Simulation summary

r2SCAN+SOC predicts that orthorhombic NbTaMo4 [Cmmm] has a volume of 16 A^3/atom.
DFT (LDA) gives Ti2Mo2S5Te3 [P3m1] (remark: doubtful: it includes the strain energy of another functional's geometry) an E_form of -0.9 eV per atom.
PET-MAD-S 1.6 (machine-learned potential) predicts that tetragonal Si3Ge2Sn [I-4m2] (-2.4% uniaxial strain along [001]) (remark: without LO-TO splitting) has a highest Γ-point phonon frequency of 463 cm⁻¹.
DFT-r2SCAN predicts that rhombohedral K2ScTlI6 [R3] has a volume of 45 A^3/atom.
WC gives rhombohedral Cd4HgS5 [R3m] (remark: doubtful: it includes the strain energy of another functional's geometry) an E_form of -0.6 eV per atom.
r2SCAN+D3(BJ) gives ilmenite-type ZnSiO3 a theoretical Eg^dir of 5.055 eV.
DFT-r2SCAN gives NiCoSe2 [R-3m] a net spin moment of 0.2 μ_B/atom.
DFT-r2SCAN predicts that tetragonal HfZrO4 [P-4m2] (1 + 1 superlattice) has an average ε∞ of 4.902, an orientationally averaged refractive index in the long-wavelength limit of 2.214 and a birefringence Δn (ne − no) of -0.120.